DFT results

With GGA-PBEsol, we obtain for the band of the Al-F stretch of F bonded to Al (the lower in wavenumber of 2 such; 9 modes per cell) on fluorinated α-Al2O3(1-102), with 8.2 terminal F and 8.2 bridging F per nm² (1.2 nm² cell) (remark: not checked against measurements) an out-of-plane IR intensity per cell of 0.0 km/mol. With HSE, we obtain for the Cr_{Zn} defect in rhombohedral IGZO (ZnInGaO4) (#160) (remark: a charge may not be stable; a further charge may be stable; this method missed its lab check) a most positive thermodynamically stable charge state of 3 e. With r²SCAN+rVV10, we obtain for polar orthorhombic (Pca21) Hf0.5Zr0.5O2 with Ba on 6.25% of the cation sites and compensating vacancies on 3.12% of the O sites ((111) film at -2% biaxial strain, one quasi-random Hf15Zr15Ba2O62 cell, single domain, axis 1 the long one and 3 along the polarization as counted from fluorite) (remark: not checked against measurements) a piezoelectric modulus e33 of -2.48 C/m2, a piezoelectric modulus e31 of -1.49 C/m2, a piezoelectric modulus e32 of -2.54 C/m2, a piezoelectric modulus e15 of -0.33 C/m2 and a piezoelectric modulus e24 of 0.52 C/m2. Calculations on a vacant O site near the interface of amorphous Al2O3 on bixbyite-phase In2O3(001) (7.3 Å into the bixbyite In2O3 from interface 1, total charge +2, reaction: H in the O vacancy + H on a nearby anion → the vacancy + H2) with r²SCAN (remark: one path at one site in one model; may include a change elsewhere in the stack; an end point may not be fully relaxed; not checked against measurements) yield a forward energy barrier of 0.63 eV, an E_a,rev of 0.06 eV and a reaction energy, ΔE of 0.57 eV. With r²SCAN, we obtain for S substituting for Co at the coincidence interface of Si-terminated CoSi2(111) with Ru(0001) (substituting on the most compressed Co site, one solute atom per 0.86 nm², matched at 7:13 surface cells, rotated by 5.2°, Ru strained by 2% and 2%) (remark: not checked against measurements; an idealized interface, with no sites tried inside the Ru) a solute binding energy relative to a substitutional site in bulk CoSi2, negative if bound of 0.25 eV. Calculations on the gas-phase reaction MoBr4 → MoBr3 + Br with r²SCAN-D4//PBE0-D3(BJ) (remark: not checked against measurements) yield an enthalpy change for the reaction at 298 K of 301.0 kJ/mol. With ωB97M-V//ωB97X-D3(BJ), we obtain for electron-attachment-induced fragmentation of gaseous Al(SiH3) into SiH3⁻ and a neutral aluminum atom (remark: not checked against measurements) a 0 K thermochemical threshold energy of 1.02 eV. With r²SCAN+rVV10, we obtain for layered hexagonal (held flat) Al0.67Sc0.33N with La on 8.33% of the cation sites (clamped to the wurtzite phase's (0001) plane at +2% biaxial strain, one quasi-random Al28Sc16La4N48 cell) a cell volume per cation of 22.90 Å^3, a c-to-a ratio of 1.350 and an average in-plane normal stress, (σ_1 + σ_2)/2, tension positive of -12.6 GPa. Calculations on the O_{i} defect in zinc-blende GeSi (#216) (ordered model, neutral) with GGA-PBEsol (remark: from a small supercell, whose images affect the defect strongly; rough, as an atom is too loosely held to be harmonic) yield an on-site IFC of O (softest axis) of 0.7 eV/Å², an on-site IFC of O (intermediate axis) of 4.3 eV/Å² and an on-site force constant of O along the stiffest direction of 46.9 eV/Å². Calculations on loss of a C atom from CHC* to the W(110) surface, leaving CH* + C* with harmonic transition-state theory on rev-vdW-DF2 (remark: this method missed its lab check on barriers) yield a log10 of the forward rate coefficient in s⁻¹ at 200 °C of -0.5, a log10 of the forward rate coefficient in s⁻¹ at 300 °C of 1.9, a log10 of the forward rate coefficient in s⁻¹ at 400 °C of 3.6 and a 300 °C reverse rate constant per site at unit coverages, log10(k/s⁻¹) of 0.4. Calculations on the gas-phase dissociative ionization e⁻ + GeCl(OEt) → Ge(OEt) + Cl⁺ + 2 e⁻ with PBE0-D3(BJ)//ωB97X-D3(BJ) (remark: not checked against measurements) yield a 0 K thermochemical threshold energy of 17.27 eV. Calculations on HfCl4 adsorbed on a full inhibitor layer of 2,2,6,6-tetramethyl-3,5-heptanedione (enol) (bound by Hthd + OH* → C11H19O2* + H2O; 1.7 per nm²), less one molecule per cell, on amorphous HfO2 surface bearing 6.7 OH groups per nm² (1.19 nm² cell) with transition-state theory on HSE06-D3(BJ)//r²SCAN+rVV10 (remark: not checked against measurements; one patch of a glass that a learned potential made; with estimated vibrations) yield an activation energy for molecular desorption from the Arrhenius equation at 250 °C of 2.99 eV, a common logarithm of k_des in s⁻¹ for the molecularly adsorbed species leaving intact at 150 °C of -17.5, a common logarithm of k_des in s⁻¹ for the molecularly adsorbed species leaving intact at 250 °C of -10.6 and a common logarithm of k_des in s⁻¹ for the molecularly adsorbed species leaving intact at 350 °C of -6.0.